Task: estimate the DD-r2SCAN result for the Mg-W pair (MgHf–WHf) in baddeleyite-type hafnium oxide (in its lowest form at each charge) (remark: not checked against measurements).
Answer: relaxation volume in charge state -1 with the Fermi level at the valence band maximum -3.3 Å3 and relaxation volume in charge state -1 with the Fermi level at the conduction band minimum -4.6 Å3

Q: What does DD-r2SCAN give for B on Si's site next to Mg on Si's site in 4H-SiC (P63mc) (in its lowest form at each charge) (remark: the spin is unsure; not checked against measurements)?
A: The defect relaxation volume for q = 0 is 0.9 Å3, the slope of the defect formation energy versus biaxial strain in the (001) plane (tensile positive) for charge state 0 is -34 meV/%, the dE_f/dε for uniaxial stress ∥ [100] (ε > 0 in tension, q = 0, min. over orientations) is -28 meV/% and the maximum ∂E_form/∂ε over orientations, uniaxial tension along [100] with lateral relaxation, charge state 0 is 8 meV/%.

Q: What does DD-r2SCAN give for the La-Y pair (LaAl–YAl) in α-alumina (R-3c) (in its lowest form at each charge) (remark: not checked against measurements)?
A: The relaxation volume in charge state +1 with the Fermi level at the valence band maximum is 29.7 Å3 and the relaxation volume in charge state +1 with the Fermi level at the conduction band minimum is 37.7 Å3.